DFT results

Formula & Space group & Case & Theory & Remark & Result \\
\hline
Ti3Cu2NiGaAl2 & Amm2, #38 & - & HSE06 & - & formation energy -0.41 eV per atom \\
CrRh & P4/mmm, #123 & - & LDA & - & volume 12.2 Å³ per atom \\
BaCa8As5P & P1, #1 & - & PBEsol & doubtful & mean electron effective mass 0.69 electron masses \\
TaTiRu4Rh2 & P4/mmm, #123 & - & LDA & - & formation energy -0.33 eV per atom \\
β-aluminum titanate & Cmcm, #63 & +1.5% biaxial strain in the (100) plane, other dimensions held & r²SCAN & - & computed band gap 3.49 eV \\
SbSeS & Cm, #8 & - & HSE06+D3(BJ) & - & mean electron effective mass 0.22 electron masses \\
Ca4PbTe5 & I4/mmm, #139 & +1.8% shear strain between [100] and [001] & PET-OMAD-S (machine-learned potential) & - & energy relative to the unstrained cell 0.508 meV/atom; shear stress 0.283 GPa \\
Cs2LiSbCl6 & Fm-3m & on the lattice of Cs2LiYCl6 & HSE06 & - & mean distance to the nearest neighbour 2.850 Å; mean distance from the Sb site to its 6 nearest neighbours 2.646 Å \\
Cs2ThAu2Te4 & C2/m, #12 & - & MS0 & - & volume 39.2 Å³ per atom \\
LiZn2GaS4 & I-42m, #121 & at 15 GPa & r2SCAN0 & - & computed band gap 5.01 eV \\
BaCaBiF & P4/nmm, #129 & - & PBEsol+D3 & - & lowest optical phonon at the zone centre (negative if imaginary) 43.71 cm⁻¹ \\
V3PtN & Pmmm, #47 & - & r²SCAN & - & lattice constant a 2.766 Å; lattice constant b 3.934 Å; lattice constant c 5.478 Å; density 10.08 g/cm³; mean distance to the nearest neighbour 2.111 Å \\
Cd5SSe4 & I-4, #82 & - & r²SCAN & - & mean electron effective mass 0.10 electron masses \\
Cs2LiYBr6 (CLYB) & Fm-3m, #225 & - & SCAN+rVV10 & - & volume 32.9 Å³ per atom \\
γ-InSe & R3m & +2.4% biaxial strain in the (0001) plane & PET-OMat-S+D3(BJ) (machine-learned potential) & - & energy relative to the unstrained cell 7.781 meV/atom; mean in-plane stress, positive in tension 1.711 GPa \\
Pb4SnSe3Te2 & R3m & - & GFN1-xTB (tight binding) & - & bulk modulus 97 GPa \\
SrPtO3 & Imma, #74 & +1% biaxial strain in the (100) plane & HSE06 & - & longest distance from Pt to its first shell of neighbours 2.048 Å; strain normal to the (100) plane -0.813 % \\
PtV2Si2 & P4/mbm, #127 & on the lattice of PtNi2Si2 & HSEsol+SOC & - & computed band gap 0.00 eV \\
CuSnBi & F-43m & - & rSCAN & - & formation energy 0.16 eV per atom \\
W4TiC5 & P-6m2, #187 & - & r²SCAN & - & density 13.39 g/cm³; mean distance to the nearest neighbour 2.181 Å; lattice constant a 2.927 Å; lattice constant c 14.10 Å; mean distance from the Ti site to its 6 nearest neighbours 2.229 Å \\
HfZr3O8 & C222, #21 & - & PET-MAD-S 1.6 (machine-learned potential) & - & lowest optical phonon at the zone centre (negative if imaginary) 110.1 cm⁻¹ \\
In2TeS5 & P1, #1 & - & r²SCAN & - & mean electronic relative permittivity 5.859; long-wavelength refractive index (mean over directions) 2.421 \\
SiS2 (silicon disulfide) & P42/nmc, #137 & - & HSE06+D3(BJ) & - & highest zone-centre vibration of the computed cell 671.7 cm⁻¹ \\
MgZrN2 & R-3m, #166 & -1% biaxial strain in the (0001) plane & r²SCAN & - & energy relative to the unstrained cell 4.026 meV/atom; mean in-plane stress, positive in tension -5.459 GPa \\